CO2 adsorbed on the Ni(111) surface by RPBE//rev-vdW-DF2 (remark: the same calculation in rev-vdW-DF2 missed its lab check) -> binding energy to the surface (negative if bound) 0.08 eV, ΔE_form with H2O, CH4 and H2 gases as the energy reference 2.10 eV
C2H2/W(110), clean surface, non-dissociative adsorption, θ = 0.88 nm⁻² by rev-vdW-DF2 (remark: the same calculation in r2SCAN+rVV10 missed its lab check) -> ΔE_ads (negative means binding) -4.53 eV
Ti(OtBu)4 adsorbed on α-cristobalite SiO2(101) with 4.9 single silanols per nm², coverage 0.61 per nm², intact by ωB97M-V//r2SCAN+rVV10 (remark: the same calculation in r2SCAN+rVV10 missed its lab check) -> ΔE_ads (negative means binding) -1.36 eV
COS adsorbed on bare Ge(100), with buckled dimers (p(2×2)), coverage 0.78 per nm², intact by RPBE-D3//r2SCAN+rVV10 (remark: the same calculation in r2SCAN+rVV10 missed its lab check) -> ΔE_ads (negative means binding) -0.66 eV
hexafluorobutadiene adsorbed on bare Cu(111), non-dissociative adsorption, θ = 1.14 nm⁻² by vdW-DF2 (remark: the same calculation in r2SCAN+rVV10 missed its lab check) -> ΔE_ads (negative means binding) 0.15 eV
aniline adsorbed on bare β-Si3N4(0001), non-dissociative adsorption, θ = 0.67 nm⁻² by ωB97M-V//r2SCAN+rVV10 (remark: not checked against measurements; the surface is metastable, as it has a lower form) -> ΔE_ads (negative means binding) -4.51 eV
SiF4 adsorbed on bare anatase TiO2(101), coverage 0.86 per nm², intact by rev-vdW-DF2//r2SCAN+rVV10 (remark: not checked against measurements; at best metastable, as a reacted form is lower in r2SCAN+rVV10) -> ΔE_ads (negative means binding) -0.48 eV
H2S adsorbed on AlN(0001) with NH2 on 3/4 of the top Al atoms and NH3 on the remaining 1/4, non-dissociative adsorption, θ = 1.00 nm⁻² by RPBE-D3//r2SCAN+rVV10 (remark: not checked against measurements; the slab has an unscreened polarization field) -> ΔE_ads (negative means binding) -0.28 eV
TiCl4 adsorbed on hydroxylated monoclinic ZrO2(001), with 7.5 bridging OH per nm², coverage 0.93 per nm², intact by ωB97M-V//r2SCAN+rVV10 (remark: not checked against measurements; at best metastable, as a reacted form is lower in r2SCAN+rVV10) -> ΔE_ads (negative means binding) -2.29 eV
Mo(NtBu)2(NMe2)2 adsorbed on amorphous HfO2 with 6.7 OH per nm², non-dissociative adsorption, θ = 0.42 nm⁻² by HSE06-D3//r2SCAN+rVV10 (remark: not checked against measurements; one small patch, and a learned potential made the glass; at best metastable, as a reacted form is lower in r2SCAN+rVV10) -> ΔE_ads (negative means binding) -1.82 eV
RuCl2(CO)3 on CsCl-structured RuSi(110), mixed Ru/Si termination by RPBE//rev-vdW-DF2 (remark: the same calculation in rev-vdW-DF2 missed its lab check) -> binding energy to the surface (negative if bound) -1.18 eV, reaction energy of formation from solid ruthenium and the gases CH4, H2O, HCl and H2 4.92 eV
TiCl4 adsorbed on hydroxylated MgO(111), with 13.1 bridging OH per nm², coverage 1.09 per nm², intact by HSE06-D3//r2SCAN+rVV10 (remark: not checked against measurements; a bond of the surface opens) -> ΔE_ads (negative means binding) -2.38 eV
adsorbed SiCl3N(C(CH3)(NCH(CH3)2))(CH(CH3)2) on CoSi2(110) (Co/Si termination) by rev-vdW-DF2 (remark: this method missed its lab check; a lower, chelated state may have been missed) -> binding energy to the surface (negative if bound) -0.45 eV, ΔE_form against gas-phase CH4, NH3, SiH4, HCl and H2 3.27 eV
CH3 on the 0.25 ML fcc-O (2×2) precovered Ir(111) surface, non-dissociative adsorption, θ = 0.98 nm⁻² by vdW-DF2 (remark: not checked against measurements) -> ΔE_ads (negative means binding) -1.87 eV
AlH3(N(CH3)3) adsorbed on Mo(110) precovered with 5.3 Br per nm², surface cell area 1.12 nm² by rev-vdW-DF2 (remark: this method missed its lab check on clean surfaces; the layer rearranges into a higher form than its reference, and a lower one may exist; it may split as it lands) -> binding energy to the surface (negative if bound) -2.87 eV
amorphous Si2N2O surface (NH2: 1.7 nm⁻², OH: 3.4 nm⁻², NH: 3.4 nm⁻²) with adsorbed WF6, non-dissociative adsorption, θ = 0.85 nm⁻² by RPBE-D3//r2SCAN+rVV10 (remark: not checked against measurements; one small patch, and a learned potential made the glass; the surface is metastable, as it has a lower form; a bond of the surface opens) -> ΔE_ads (negative means binding) -0.77 eV
HCl at the θ-TaN(0001) surface, fully NH-terminated on the next N sites, non-dissociative adsorption, θ = 1.12 nm⁻² by vdW-DF2 (remark: not checked against measurements; an idealized termination; at best metastable, as a reacted form is lower in r2SCAN+rVV10) -> ΔE_ads (negative means binding) -0.27 eV
CoCp(CO)2 adsorbed on bare bixbyite Y2O3(111), non-dissociative adsorption, θ = 0.52 nm⁻² by HSE06-D3//r2SCAN+rVV10 (remark: not checked against measurements) -> ΔE_ads (negative means binding) -2.18 eV
atomic Cl adsorbed on bare TiN(111), ending in Ti, coverage of 1.08 × 10¹⁴ cm⁻² by vdW-DF2 (remark: the same calculation in r2SCAN+rVV10 missed its lab check) -> ΔE_ads (negative means binding) -4.97 eV, energy of adsorption from half an isolated Cl2 molecule -3.83 eV
SiCl4 adsorbed on Si-terminated TiSi2(111) (Strukturbericht C54) by optB88-vdW//rev-vdW-DF2 (remark: the same calculation in rev-vdW-DF2 missed its lab check) -> binding energy to the surface (negative if bound) -0.49 eV, ΔE_form with HCl, SiH4 and H2 gases as the energy reference -3.75 eV
hydroxylated β-Ga2O3(010) (5.8 terminal + 5.8 bridging OH per nm²) with adsorbed GaCl3, non-dissociative adsorption, θ = 0.73 nm⁻² by r2SCAN+rVV10 (remark: not checked against measurements; counts from the monomer, though the vapour can be largely dimers) -> ΔE_ads (negative means binding) -1.97 eV
HfCl4 adsorbed on Si(111)-(1×1)-H with monolayer H termination of the top Si atoms, non-dissociative adsorption, θ = 0.87 nm⁻² by rev-vdW-DF2//r2SCAN+rVV10 (remark: not checked against measurements) -> ΔE_ads (negative means binding) -0.35 eV
Al(CH3)Cl2 adsorbed on the Ru(0001) surface by RPBE//rev-vdW-DF2 (remark: the same calculation in rev-vdW-DF2 missed its lab check; a bond is so stretched that an adsorbate may be little more than its pieces; some starts fell apart, so it may be short-lived) -> binding energy to the surface (negative if bound) -1.01 eV, formation energy (reference phases: Al(s), CH4(g), HCl(g), H2(g)) -2.43 eV
SiMe3(NMe2) adsorbed on bare α-Al2O3(0001), non-dissociative adsorption, θ = 0.73 nm⁻² by RPA@PBEsol//r2SCAN+rVV10 (remark: not checked against measurements) -> ΔE_ads (negative means binding) -2.08 eV